Computed values

stannite-type Cu2HgGeS4, Hg-site Si (SiHg), 1 in 4; TM (remark: doubtful: the moment doesn't fit the electron count, so bands are partly filled on this k-mesh); total spin magnetic moment of the cell: 0.665 μB; largest local magnetic moment (spin contribution): 0.066 μB